Simulation summary

bare CoSi2(111), ending in a Si-Co-Si trilayer, Cl atom (in Cl2MoO; bonded to Mo) of reacted MoOCl4 (split into Cl2MoO (on Co and Si), Cl (on Si) and Cl (on Co and Si)), coverage 0.91 per nm² by r2SCAN on r2SCAN+rVV10 geometries (remark: other products may be lower) -> Bader charge on Cl in the ground state -0.50 e, Bader charge on Cl in the core-hole state, including the charge of the hole 0.03 e, Bader electrons gained by the adsorbate upon core-hole creation (overestimates the charge transfer) 0.79
surface-fluorinated (-111)-oriented monoclinic HfO2 (fluorine areal density 18.3 nm⁻²), Cl atom (bonded to Ti, and to Hf of the surface) of intact adsorbed TiCl4, θ = 0.76 nm⁻² by r2SCAN on r2SCAN+rVV10 geometries (remark: the surface is metastable, as it has a lower form; partly dissociated, with a bond stretched by over 18%; a bond of the surface opens) -> Bader charge on Cl in the ground state -0.63 e, Bader charge on Cl in the core-hole state, including the charge of the hole 0.06 e, Bader electrons gained by the adsorbate upon core-hole creation (overestimates the charge transfer) 0.22
adsorbate-free W(110), Cl atom (bonded to Si, and to W of the surface; one of 4 alike) of intact adsorbed Si2Cl6, θ = 0.88 nm⁻² by r2SCAN on r2SCAN+rVV10 geometries (remark: at best metastable, as a reacted form is lower) -> Bader charge on Cl in the ground state -0.76 e, Bader charge on Cl in the core-hole state, including the charge of the hole -0.18 e, Bader electrons gained by the adsorbate upon core-hole creation (overestimates the charge transfer) 0.68, spread of the Cl 2p3/2 initial-state shifts across like atoms (highest minus lowest) 0.07 eV